Calculated properties

compound, case, method, remark, XPS chemical shift of Al 2p3/2 from the substrate component [eV]
a-Al2O3 (7.2 OH/nm²), "surface Al atom (bonded to 5 O, and to O of the adsorbate; 1.9 Å below the adsorbate-free surface's top heavy atom) beside intact adsorbed acetone, coverage 0.90 per nm²", HSE06 ΔSCF on r2SCAN+rVV10 geometries, "one small patch, and a learned potential made the glass; the surface is metastable, as it has a lower form", 0.71